{"formula": "MnFe3Ni12", "sg": "P4/mmm", "case": "+0.8% biaxial strain in the (001) plane", "xc": "DFT (PBEsol)", "strain component in the direction normal to (001) [%]": -0.886}
{"formula": "ZrPbS", "sg": "P4/nmm, No. 129", "case": "(001)-plane biaxial strain: -1.5%", "xc": "DFT (PBEsol)", "strain component in the direction normal to (001) [%]": 0.690}
{"formula": "Ba2TiSnO6", "sg": "P4/mmm, No. 123", "case": "(001)-plane biaxial strain: +4.5%", "xc": "DFT (PBE)", "strain component in the direction normal to (001) [%]": -2.606}
{"formula": "tetragonal LaOCl", "sg": "P4/nmm", "case": "-1.5% biaxial strain in the (001) plane", "xc": "DFT (PBE)", "strain component in the direction normal to (001) [%]": 2.048}
{"formula": "Pb2ZrHfO6", "sg": "P4mm, No. 99", "case": "(001)-plane biaxial strain: -0.5%", "xc": "DFT (PBE)", "strain component in the direction normal to (001) [%]": 0.584}
{"formula": "Y2ScInN4", "sg": "I-4m2, No. 119", "case": "(001)-plane biaxial strain: +3%", "xc": "DFT (PBE)", "strain component in the direction normal to (001) [%]": -2.044}
{"formula": "NbP", "sg": "I4_1md, No. 109", "case": "(001)-plane biaxial strain: +1.5%", "xc": "DFT (PBEsol)", "strain component in the direction normal to (001) [%]": -1.402}
{"formula": "W5Mo2", "sg": "I4/mmm, No. 139", "case": "(001)-plane biaxial strain: +2.4%", "xc": "DFT (PBE)", "strain component in the direction normal to (001) [%]": -1.649}
{"formula": "In3Al2P5", "sg": "I-4m2, No. 119", "case": "(001)-plane biaxial strain: +1%", "xc": "DFT (PBEsol)", "strain component in the direction normal to (001) [%]": -1.125}
{"formula": "Pb2SnTiO6", "sg": "P4mm", "case": "+1% biaxial strain in the (001) plane", "xc": "DFT (PBEsol)", "strain component in the direction normal to (001) [%]": -1.183}
{"formula": "FePdCo2", "sg": "I4/mmm, No. 139", "case": "(001)-plane biaxial strain: -1.2%", "xc": "DFT (r2SCAN)", "strain component in the direction normal to (001) [%]": 1.439}
{"formula": "Z phase (NbCrN)", "case": "(001)-plane biaxial strain: +1.2%", "xc": "DFT (PBE)", "strain component in the direction normal to (001) [%]": -0.657}
{"formula": "CuAu-type InGaAs2", "case": "(001)-plane biaxial strain: +1.6%", "xc": "DFT (r2SCAN)", "strain component in the direction normal to (001) [%]": -1.540}
{"formula": "pre-perovskite PbTiO3", "sg": "I4/m", "case": "-0.75% biaxial strain in the (001) plane", "xc": "DFT (PBE)", "strain component in the direction normal to (001) [%]": 0.386}
{"formula": "MnZnTe2", "sg": "P-4m2, No. 115", "case": "(001)-plane biaxial strain: +1.5%", "xc": "DFT (PBEsol)", "strain component in the direction normal to (001) [%]": -1.891}
{"formula": "CuMnSb", "sg": "I-4m2, No. 119", "case": "(001)-plane biaxial strain: +2%", "xc": "DFT (PBE)", "strain component in the direction normal to (001) [%]": -2.177}
{"formula": "Zn2SiO4", "sg": "I-42d", "case": "-1.5% biaxial strain in the (001) plane", "xc": "DFT (r2SCAN)", "strain component in the direction normal to (001) [%]": 2.057}
{"formula": "SiGe3", "sg": "P-4m2, No. 115", "case": "(001)-plane biaxial strain: -1%", "xc": "DFT (PBEsol)", "strain component in the direction normal to (001) [%]": 0.765}
{"formula": "Ta2Si", "sg": "I4/mcm", "case": "+0.5% biaxial strain in the (001) plane", "xc": "DFT (PBEsol)", "strain component in the direction normal to (001) [%]": -0.406}
{"formula": "VWGe2Si2", "sg": "P4/mmm, No. 123", "case": "(001)-plane biaxial strain: -2%", "xc": "DFT (r2SCAN)", "strain component in the direction normal to (001) [%]": 0.934}
{"formula": "rutile HfO2", "sg": "P4_2/mnm, No. 136", "case": "(001)-plane biaxial strain: +2.4%", "xc": "DFT (PBE)", "strain component in the direction normal to (001) [%]": -1.346}
{"formula": "Ba2ZrTiO6", "sg": "P4/mmm, No. 123", "case": "(001)-plane biaxial strain: +1.5%", "xc": "DFT (PBEsol)", "strain component in the direction normal to (001) [%]": -0.832}
{"formula": "Ge5SiN8", "sg": "I-4, No. 82", "case": "(001)-plane biaxial strain: +2%", "xc": "DFT (r2SCAN)", "strain component in the direction normal to (001) [%]": -2.129}
{"formula": "tetrataenite (NiFe)", "case": "(001)-plane biaxial strain: +1%", "xc": "DFT (PBEsol)", "strain component in the direction normal to (001) [%]": -1.005}